First-principles data

We ran transition-state theory on RPBE with r2SCAN+rVV10's prefactor on a W adatom on Mo(110) (remark: the same calculation in r2SCAN+rVV10 missed its lab check on barriers) and found that its rate per path of hopping in the easiest direction (25 °C) is 5.5 s⁻¹, its rate per path of hopping in the easiest direction (100 °C) is 1100 s⁻¹, its rate per path of hopping in the easiest direction (250 °C) is 460000 s⁻¹ and its rate per path of hopping in the easiest direction (400 °C) is 1.3e+07 s⁻¹.
When a C interstitial (C(i)) in β-silicon nitride in No. 176 (charge +4) is calculated with r²SCAN (remark: such values missed their lab check), the initial-state N 1s binding-energy shift from the perfect crystal (one atom 1.3 Å from the defect's centre) is 4.42 eV, the initial-state N 1s binding-energy shift from the perfect crystal (mean over 2 atoms 1.4 Å from the defect's centre) is 5.01 eV, the initial-state Si 2p binding-energy shift from the perfect crystal (mean over 2 atoms 2.2 Å from the defect's centre) is 3.01 eV, the initial-state Si 2p binding-energy shift from the perfect crystal (mean over 2 atoms 2.6 Å from the defect's centre) is 2.51 eV, the initial-state Si 2p binding-energy shift from the perfect crystal (mean over 2 atoms 2.8 Å from the defect's centre) is 2.36 eV and the initial-state N 1s binding-energy shift from the perfect crystal (mean over 2 atoms 2.8 Å from the defect's centre) is 2.24 eV.
When the Σ9 (114)[1-10] symmetric tilt grain boundary in rock-salt HfN is calculated with LDA + Landauer transport (remark: the same calculation in r2SCAN missed its lab check on pure metals' clean boundaries; its magnetic state is unsure), the specific resistance is 2.22 fΩ m², the mean electron reflection probability is 71.2 % and the Landauer conductance per area is 0.3211 ×10¹⁵ S/m².
We ran rev-vdW-DF2 on CH3CHNHCH3 on Ni-terminated delta-Ni2Si(100) (axes b < a < c) (remark: this method missed its lab check) and found that its formation energy (against CH4(g), NH3(g) and H2(g)) is 1.62 eV.
When gaseous SiCl(OH)3 (name: chlorotrihydroxysilane) is calculated with ωB97M-V//ωB97X-D3(BJ), the Cl 3p share of the orbital emptied by vertical ionization is 67 %, the O 2p share of the orbital emptied by vertical ionization is 32 % and the root-mean-square radius of the orbital emptied by vertical ionization is 1.8 Å.
When substitutional W (WRu) in ruthenium in No. 194 is calculated with PBEsol + defect scattering theory, the residual resistivity in the dilute limit (averaged over directions) is 1.53 μΩ cm per at.%.
When Al vacancy in Al2Ca in Fd-3m is calculated with PBEsol (remark: the same calculation in r2SCAN missed its lab check on diffusion in compounds), the effective formation energy (stoichiometric crystal at 300 °C) is 1.30 eV.
When the etch step (*Ge)(*GeH)(*Si)SiF + HF(g) → (*Ge)(*GeH)SiF2 + *SiH (HF breaking the Si-Si back bond) on (2×1)-reconstructed Si0.5Ge0.5(100) surface with each dimer atom terminated by one hydrogen atom (at the Si that starts bonded to F at 1.61, Si at 2.36, Ge at 2.40 and Ge at 2.46 Å, whose 2.36 Å bond breaks, 1.22 nm² cell) is calculated with transition-state theory on RPBE//r2SCAN+rVV10 (remark: r2SCAN+rVV10 missed its lab check on barriers; one random arrangement of the alloy), the log10 of the rate of crossing the barrier in s⁻¹ (from the gas at 1 Torr, per free site, 25 °C) is -21.3, the log10 of the rate of crossing the barrier in s⁻¹ (from the gas at 1 Torr, per free site, 250 °C) is -10.8 and the log10 of the rate of crossing the barrier in s⁻¹ (from the gas at 1 Torr, per free site, 600 °C) is -5.2.
We ran optB86b-vdW on a bilayer of α-In2Se3 (fourfold side down) in AbBcA CaAbC stacking (sites lettered from the bottom, anions in capitals) (remark: not checked against measurements; rough, as the gap is nearly or fully closed; a layer's own planes slip at some shifts, so it may keep its form only by symmetry) and found that its electrostatic potential step (vacuum above minus below) is -1918.2 mV, its interlayer shear mode of rigid layers is 11.3 cm-1 and its interlayer breathing mode of rigid layers is 22.0 cm-1.
When an O atom (bonded to 2 Ga and 1 Zn; to 1 Ga and 3 Zn without the defect; 3.95 Å from the defect) at an O vacancy (charge +2; the missing O was bonded to 1 In, 1 Ga and 1 Zn; nearest metals In at 2.1 Å, Zn at 2.2 Å, Ga at 2.4 Å, Zn at 2.9 Å and Zn at 3.0 Å) in non-crystalline InGaZnO4 is calculated with r²SCAN (remark: such values missed their lab check; a learned potential made the glass), the quadrupole coupling C_Q of ¹⁷O is 4.10 MHz and the field-gradient asymmetry η is 0.78.
We ran r2SCAN+rVV10 on a full inhibitor layer of pyridine (bound by pyridine → C5H4N* + H*) on bare C54-TiSi2(001) (1.57 nm² cell, 3.8 molecules per nm²) (remark: this method missed its lab check on layers' densities and losses; the slab has a lower form) and found that its mean reaction energy per molecule is -1.42 eV and its reaction energy of putting back the most weakly held molecule is -0.76 eV.
When the aqueous Si(CH3)2(NH2)-NHSiH3 + H3PO4 reaction (Si–N cleavage, SiCN cluster model) (3 further explicit waters, etchant at 1 mol/L, associative path) is calculated with ωB97M-V/SMD//B3LYP-D4 (remark: this method missed its lab check; ωB97M-V's Si-N barriers are far below those from measured etch rates), the Gibbs energy barrier at 25 °C (largest rise from the reactants or any minimum reached first) is 28.3 kJ/mol and the log10 of the Eyring rate per bond in s⁻¹ (25 °C, 1 mol/L of etchant) is 7.8.
We ran PBE0-D3(BJ) on gaseous Ti(NHtBu)4 and found that its Ti-N distance (centre to ligand) is 1.904 Å, its intrinsic atomic orbital charge on the central Ti is 1.36 e and its Bader charge on the central Ti is 2.17 e.
We ran ωB97M-V//ωB97X-D3(BJ) on the gas-phase dissociation AlMe(Me-amd)⁺ → AlMe⁺ + Me-amd (Me-amd: N,N'-dimethylacetamidinato) (remark: not checked against measurements) and found that its dissociation energy at 0 K is 6.18 eV.
We ran DD-r2SCAN on an As substitutional on O (AsO) in monoclinic hafnium oxide in No. 14 (on the O site with 3 Hf neighbours at a mean 2.08 Å, net spin 0 μB at charge +7 and 1 μB at charge +6) (remark: it has rearranged away from the named sites; one charge is never the lowest (negative U); an unsure charge correction; one vibration describes it poorly; such values missed their lab check) and found that its Huang Rhys factor (charge +7, from the geometry of charge +6) is 72, its effective phonon energy (charge +7, along the +7/+6 configuration coordinate) is 30 meV, its Huang Rhys factor (charge +6, from the geometry of charge +7) is 89 and its effective phonon energy (charge +6, along the +7/+6 configuration coordinate) is 25 meV.
When a free pair of neutral nitrogen and neon atoms (lowest electronic state found, classical scattering by the repulsive part of the potential, by centre-of-mass energy) is calculated with scalar-relativistic CCSD(T) (remark: not checked against measurements), the momentum-transfer cross section (at 100 eV) is 1.44 Å², the momentum-transfer cross section (at 300 eV) is 0.769 Å², the momentum-transfer cross section (at 1000 eV) is 0.323 Å² and the momentum-transfer cross section (at 3000 eV) is 0.111 Å².